First-principles data

Mn2CoAl (space group F-43m), -1.5% biaxial strain in the (110) plane by DFT-r2SCAN → cell volume per atom 13 Å3/atom
Ni4Co4N (space group I4/mmm) by SevenNet-l3i5 (machine-learned potential) → cell volume per atom 10 Å3/atom
Al2MgGeO6 (space group R3) by DFT-HSE06 → cell volume per atom 9 Å3/atom
Al5Sb3Se3 (space group Pmm2) by SevenNet-l3i5 (machine-learned potential) → cell volume per atom 29 Å3/atom
Hg2ZrSb (space group I-4m2), -0.8% biaxial strain in the (001) plane by DFT-r2SCAN → cell volume per atom 22 Å3/atom
Hf3SnO8 (space group P-4m2) by DFT-r2SCAN → cell volume per atom 11 Å3/atom
PdRhAs (space group P4/nmm), -0.8% uniaxial strain along [100] by DFT-PBEsol → cell volume per atom 15 Å3/atom
GaW3C2 (space group P6_3/mmc) by PET-OMAD-S (machine-learned potential) → cell volume per atom 12 Å3/atom